Calculated properties

tetragonal YC$_{2}$ (space group I4/mmm) (after r2SCAN structural relaxation) was studied in r2SCAN with spin–orbit coupling + Boltzmann transport with a constant mean free path (remark: not checked against measurements), where its transverse ordinary magnetoresistance Δρ/ρ$_{0}$ (three-axis mean, B × mean free path = 100 T·nm) equals 0.88 %, its transverse ordinary magnetoresistance Δρ/ρ$_{0}$ (three-axis mean, B × mean free path = 1000 T·nm) equals 15 %, its orbital magnetoresistance with field parallel to current (average of three axes, B times mean free path = 100 T nm) equals 0.15 % and its orbital magnetoresistance with field parallel to current (average of three axes, B times mean free path = 1000 T nm) equals 3.5 %. Zr2Si (space group I4/mcm) (r2SCAN structure) was studied in LAK + Boltzmann transport with a constant mean free path (remark: not checked against measurements), where its transverse ordinary magnetoresistance Δρ/ρ$_{0}$ (three-axis mean, B × mean free path = 100 T·nm) equals 2.2 %, its transverse ordinary magnetoresistance Δρ/ρ$_{0}$ (three-axis mean, B × mean free path = 1000 T·nm) equals 67 %, its orbital magnetoresistance with field parallel to current (average of three axes, B times mean free path = 100 T nm) equals 0.82 % and its orbital magnetoresistance with field parallel to current (average of three axes, B times mean free path = 1000 T nm) equals 14 %. Within HSE06 + Boltzmann transport with a constant mean free path, TaCoB$_{2}$ (space group Pnma) (geometry optimized at the r²SCAN level, axis convention b < a < c) (remark: not checked against measurements) is found to have a transverse ordinary magnetoresistance Δρ/ρ$_{0}$ (three-axis mean, B × mean free path = 100 T·nm) of 3.0 %, a transverse ordinary magnetoresistance Δρ/ρ$_{0}$ (three-axis mean, B × mean free path = 1000 T·nm) of 97 %, an orbital magnetoresistance with field parallel to current (average of three axes, B times mean free path = 100 T nm) of 0.93 % and an orbital magnetoresistance with field parallel to current (average of three axes, B times mean free path = 1000 T nm) of 17 %. A15 Nb$_{3}$Ga (after r2SCAN structural relaxation) was studied in r2SCAN with spin–orbit coupling + Boltzmann transport with a constant mean free path (remark: not checked against measurements; the lattice has imaginary phonons at 295 K in one or more functionals), where its transverse ordinary magnetoresistance Δρ/ρ$_{0}$ (three-axis mean, B × mean free path = 100 T·nm) equals 2.7 %, its transverse ordinary magnetoresistance Δρ/ρ$_{0}$ (three-axis mean, B × mean free path = 1000 T·nm) equals 67 %, its orbital magnetoresistance with field parallel to current (average of three axes, B times mean free path = 100 T nm) equals 0.79 % and its orbital magnetoresistance with field parallel to current (average of three axes, B times mean free path = 1000 T nm) equals 9.8 %. Within HSE06 + Boltzmann transport with a constant mean free path, RbCu$_{4}$Se$_{3}$ (space group P4/mmm) (after r2SCAN structural relaxation) (remark: not checked against measurements) is found to have a transverse ordinary magnetoresistance Δρ/ρ$_{0}$ (three-axis mean, B × mean free path = 100 T·nm) of 0.59 %, a transverse ordinary magnetoresistance Δρ/ρ$_{0}$ (three-axis mean, B × mean free path = 1000 T·nm) of 28 %, an orbital magnetoresistance with field parallel to current (average of three axes, B times mean free path = 100 T nm) of 0.15 % and an orbital magnetoresistance with field parallel to current (average of three axes, B times mean free path = 1000 T nm) of 2.0 %. La$_{3}$ZrSb$_{5}$ (space group P6$_{3}$/mcm) (after r2SCAN structural relaxation) was studied in PBEsol + Boltzmann transport with a constant mean free path (remark: not checked against measurements; without dispersion, so weakly bound layers or chains may lie too far apart), where its transverse ordinary magnetoresistance Δρ/ρ$_{0}$ (three-axis mean, B × mean free path = 100 T·nm) equals 4.0 %, its transverse ordinary magnetoresistance Δρ/ρ$_{0}$ (three-axis mean, B × mean free path = 1000 T·nm) equals 61 %, its orbital magnetoresistance with field parallel to current (average of three axes, B times mean free path = 100 T nm) equals 2.6 % and its orbital magnetoresistance with field parallel to current (average of three axes, B times mean free path = 1000 T nm) equals 33 %. CaRh$_{2}$B$_{2}$ (space group Fddd) (crystal structure from r²SCAN, cell edges a, b, c in order of increasing length) was studied in r2SCAN + Boltzmann transport with a constant mean free path (remark: not checked against measurements), where its transverse ordinary magnetoresistance Δρ/ρ$_{0}$ (three-axis mean, B × mean free path = 100 T·nm) equals 2.4 %, its transverse ordinary magnetoresistance Δρ/ρ$_{0}$ (three-axis mean, B × mean free path = 1000 T·nm) equals 73 %, its orbital magnetoresistance with field parallel to current (average of three axes, B times mean free path = 100 T nm) equals 0.75 % and its orbital magnetoresistance with field parallel to current (average of three axes, B times mean free path = 1000 T nm) equals 16 %. C15 ScNi$_{2}$ (after r2SCAN structural relaxation) was studied in PBEsol + Boltzmann transport with a constant mean free path (remark: not checked against measurements), where its transverse ordinary magnetoresistance Δρ/ρ$_{0}$ (three-axis mean, B × mean free path = 100 T·nm) equals 1.6 %, its transverse ordinary magnetoresistance Δρ/ρ$_{0}$ (three-axis mean, B × mean free path = 1000 T·nm) equals 54 %, its orbital magnetoresistance with field parallel to current (average of three axes, B times mean free path = 100 T nm) equals 0.91 % and its orbital magnetoresistance with field parallel to current (average of three axes, B times mean free path = 1000 T nm) equals 18 %. NbIr (space group Pmma) (r2SCAN-optimized geometry with lattice parameters b < c < a) was studied in PBEsol + Boltzmann transport with a constant mean free path (remark: not checked against measurements), where its transverse ordinary magnetoresistance Δρ/ρ$_{0}$ (three-axis mean, B × mean free path = 100 T·nm) equals 2.4 %, its transverse ordinary magnetoresistance Δρ/ρ$_{0}$ (three-axis mean, B × mean free path = 1000 T·nm) equals 44 %, its orbital magnetoresistance with field parallel to current (average of three axes, B times mean free path = 100 T nm) equals 0.66 % and its orbital magnetoresistance with field parallel to current (average of three axes, B times mean free path = 1000 T nm) equals 10 %. Within LAK + Boltzmann transport with a constant mean free path, BaPdSb$_{2}$ (space group Cmcm) (structure optimized with r2SCAN, axes chosen so that b > c > a) (remark: not checked against measurements; without dispersion, so weakly bound layers or chains may lie too far apart) is found to have a transverse ordinary magnetoresistance Δρ/ρ$_{0}$ (three-axis mean, B × mean free path = 100 T·nm) of 3.6 %, a transverse ordinary magnetoresistance Δρ/ρ$_{0}$ (three-axis mean, B × mean free path = 1000 T·nm) of 67 %, an orbital magnetoresistance with field parallel to current (average of three axes, B times mean free path = 100 T nm) of 1.7 % and an orbital magnetoresistance with field parallel to current (average of three axes, B times mean free path = 1000 T nm) of 25 %. Within r2SCAN with spin–orbit coupling + Boltzmann transport with a constant mean free path, LaRh$_{2}$B$_{2}$C (space group I4/mmm) (after r2SCAN structural relaxation) (remark: not checked against measurements) is found to have a transverse ordinary magnetoresistance Δρ/ρ$_{0}$ (three-axis mean, B × mean free path = 100 T·nm) of 0.83 %, a transverse ordinary magnetoresistance Δρ/ρ$_{0}$ (three-axis mean, B × mean free path = 1000 T·nm) of 27 %, an orbital magnetoresistance with field parallel to current (average of three axes, B times mean free path = 100 T nm) of 0.17 % and an orbital magnetoresistance with field parallel to current (average of three axes, B times mean free path = 1000 T nm) of 6.7 %. Within HSE06 + Boltzmann transport with a constant mean free path, LuPdGa$_{2}$ (space group Cmcm) (structure optimized with r2SCAN, axes chosen so that b > c > a) (remark: not checked against measurements) is found to have a transverse ordinary magnetoresistance Δρ/ρ$_{0}$ (three-axis mean, B × mean free path = 100 T·nm) of 0.89 %, a transverse ordinary magnetoresistance Δρ/ρ$_{0}$ (three-axis mean, B × mean free path = 1000 T·nm) of 26 %, an orbital magnetoresistance with field parallel to current (average of three axes, B times mean free path = 100 T nm) of 0.33 % and an orbital magnetoresistance with field parallel to current (average of three axes, B times mean free path = 1000 T nm) of 9.8 %. NiGa$_{5}$ (space group I4/mcm) (after r2SCAN structural relaxation) was studied in PBEsol + Boltzmann transport with a constant mean free path (remark: not checked against measurements), where its transverse ordinary magnetoresistance Δρ/ρ$_{0}$ (three-axis mean, B × mean free path = 100 T·nm) equals 4.1 %, its transverse ordinary magnetoresistance Δρ/ρ$_{0}$ (three-axis mean, B × mean free path = 1000 T·nm) equals 100 %, its orbital magnetoresistance with field parallel to current (average of three axes, B times mean free path = 100 T nm) equals 2.1 % and its orbital magnetoresistance with field parallel to current (average of three axes, B times mean free path = 1000 T nm) equals 30 %. CsCu$_{4}$Se$_{3}$ (space group P4/mmm) (after r2SCAN structural relaxation) was studied in r2SCAN with spin–orbit coupling + Boltzmann transport with a constant mean free path (remark: not checked against measurements), where its transverse ordinary magnetoresistance Δρ/ρ$_{0}$ (three-axis mean, B × mean free path = 100 T·nm) equals 0.78 %, its transverse ordinary magnetoresistance Δρ/ρ$_{0}$ (three-axis mean, B × mean free path = 1000 T·nm) equals 31 %, its orbital magnetoresistance with field parallel to current (average of three axes, B times mean free path = 100 T nm) equals 0.17 % and its orbital magnetoresistance with field parallel to current (average of three axes, B times mean free path = 1000 T nm) equals 2.9 %. Within r2SCAN + Boltzmann transport with a constant mean free path, AuPb$_{3}$ (space group I$\bar{4}$2m) (after r2SCAN structural relaxation) (remark: not checked against measurements) is found to have a transverse ordinary magnetoresistance Δρ/ρ$_{0}$ (three-axis mean, B × mean free path = 100 T·nm) of 6.0 %, a transverse ordinary magnetoresistance Δρ/ρ$_{0}$ (three-axis mean, B × mean free path = 1000 T·nm) of 110 %, an orbital magnetoresistance with field parallel to current (average of three axes, B times mean free path = 100 T nm) of 3.3 % and an orbital magnetoresistance with field parallel to current (average of three axes, B times mean free path = 1000 T nm) of 41 %. Within r2SCAN + Boltzmann transport with a constant mean free path, CuBi (space group Pmma) (geometry optimized at the r²SCAN level, axis convention b < a < c) (remark: not checked against measurements; without dispersion, so weakly bound layers or chains may lie too far apart) is found to have a transverse ordinary magnetoresistance Δρ/ρ$_{0}$ (three-axis mean, B × mean free path = 100 T·nm) of 3.8 %, a transverse ordinary magnetoresistance Δρ/ρ$_{0}$ (three-axis mean, B × mean free path = 1000 T·nm) of 71 %, an orbital magnetoresistance with field parallel to current (average of three axes, B times mean free path = 100 T nm) of 1.7 % and an orbital magnetoresistance with field parallel to current (average of three axes, B times mean free path = 1000 T nm) of 22 %. Within r2SCAN + Boltzmann transport with a constant mean free path, Y$_{2}$RhSi$_{3}$ (space group P6$_{3}$/mmc) (after r2SCAN structural relaxation) (remark: not checked against measurements) is found to have a transverse ordinary magnetoresistance Δρ/ρ$_{0}$ (three-axis mean, B × mean free path = 100 T·nm) of 4.7 %, a transverse ordinary magnetoresistance Δρ/ρ$_{0}$ (three-axis mean, B × mean free path = 1000 T·nm) of 100 %, an orbital magnetoresistance with field parallel to current (average of three axes, B times mean free path = 100 T nm) of 2.1 % and an orbital magnetoresistance with field parallel to current (average of three axes, B times mean free path = 1000 T nm) of 24 %. KNi2In9 (space group P6/mmm) (r2SCAN structure) was studied in r2SCAN with spin–orbit coupling + Boltzmann transport with a constant mean free path (remark: not checked against measurements), where its transverse ordinary magnetoresistance Δρ/ρ$_{0}$ (three-axis mean, B × mean free path = 100 T·nm) equals 2.9 %, its transverse ordinary magnetoresistance Δρ/ρ$_{0}$ (three-axis mean, B × mean free path = 1000 T·nm) equals 69 %, its orbital magnetoresistance with field parallel to current (average of three axes, B times mean free path = 100 T nm) equals 1.2 % and its orbital magnetoresistance with field parallel to current (average of three axes, B times mean free path = 1000 T nm) equals 20 %. YPtIn (space group P$\bar{6}$2m) (after r2SCAN structural relaxation) was studied in HSE06 + Boltzmann transport with a constant mean free path (remark: not checked against measurements), where its transverse ordinary magnetoresistance Δρ/ρ$_{0}$ (three-axis mean, B × mean free path = 100 T·nm) equals 2.5 %, its transverse ordinary magnetoresistance Δρ/ρ$_{0}$ (three-axis mean, B × mean free path = 1000 T·nm) equals 50 %, its orbital magnetoresistance with field parallel to current (average of three axes, B times mean free path = 100 T nm) equals 1.2 % and its orbital magnetoresistance with field parallel to current (average of three axes, B times mean free path = 1000 T nm) equals 18 %. CsCl-type RuGa (after r2SCAN structural relaxation) was studied in HSE06 + Boltzmann transport with a constant mean free path (remark: not checked against measurements), where its transverse ordinary magnetoresistance Δρ/ρ$_{0}$ (three-axis mean, B × mean free path = 100 T·nm) equals 0.42 %, its transverse ordinary magnetoresistance Δρ/ρ$_{0}$ (three-axis mean, B × mean free path = 1000 T·nm) equals 12 %, its orbital magnetoresistance with field parallel to current (average of three axes, B times mean free path = 100 T nm) equals 0.10 % and its orbital magnetoresistance with field parallel to current (average of three axes, B times mean free path = 1000 T nm) equals 2.0 %. Within LAK + Boltzmann transport with a constant mean free path, Ni$_{13}$In$_{9}$ (space group C2/m) (r2SCAN-optimized geometry with lattice parameters b < c < a) (remark: not checked against measurements) is found to have a transverse ordinary magnetoresistance Δρ/ρ$_{0}$ (three-axis mean, B × mean free path = 100 T·nm) of 3.7 %, a transverse ordinary magnetoresistance Δρ/ρ$_{0}$ (three-axis mean, B × mean free path = 1000 T·nm) of 74 %, an orbital magnetoresistance with field parallel to current (average of three axes, B times mean free path = 100 T nm) of 2.0 % and an orbital magnetoresistance with field parallel to current (average of three axes, B times mean free path = 1000 T nm) of 30 %. Within LAK + Boltzmann transport with a constant mean free path, CaCdGe (space group P$\bar{6}$2m) (after r2SCAN structural relaxation) (remark: not checked against measurements; its Fermi surface is small, so slight doping could change this greatly) is found to have a transverse ordinary magnetoresistance Δρ/ρ$_{0}$ (three-axis mean, B × mean free path = 100 T·nm) of 8.5 %, a transverse ordinary magnetoresistance Δρ/ρ$_{0}$ (three-axis mean, B × mean free path = 1000 T·nm) of 450 %, an orbital magnetoresistance with field parallel to current (average of three axes, B times mean free path = 100 T nm) of 2.6 % and an orbital magnetoresistance with field parallel to current (average of three axes, B times mean free path = 1000 T nm) of 21 %. LiAu$_{3}$Sn$_{4}$ (space group P6$_{3}$mc) (after r2SCAN structural relaxation) was studied in r2SCAN with spin–orbit coupling + Boltzmann transport with a constant mean free path (remark: not checked against measurements), where its transverse ordinary magnetoresistance Δρ/ρ$_{0}$ (three-axis mean, B × mean free path = 100 T·nm) equals 4.4 %, its transverse ordinary magnetoresistance Δρ/ρ$_{0}$ (three-axis mean, B × mean free path = 1000 T·nm) equals 95 %, its orbital magnetoresistance with field parallel to current (average of three axes, B times mean free path = 100 T nm) equals 0.80 % and its orbital magnetoresistance with field parallel to current (average of three axes, B times mean free path = 1000 T nm) equals 9.8 %. Within HSE06 + Boltzmann transport with a constant mean free path, Y$_{5}$Pd$_{2}$In$_{4}$ (space group Pbam) (r2SCAN cell and atomic positions, with b > a > c) (remark: not checked against measurements) is found to have a transverse ordinary magnetoresistance Δρ/ρ$_{0}$ (three-axis mean, B × mean free path = 100 T·nm) of 3.5 %, a transverse ordinary magnetoresistance Δρ/ρ$_{0}$ (three-axis mean, B × mean free path = 1000 T·nm) of 72 %, an orbital magnetoresistance with field parallel to current (average of three axes, B times mean free path = 100 T nm) of 1.4 % and an orbital magnetoresistance with field parallel to current (average of three axes, B times mean free path = 1000 T nm) of 19 %.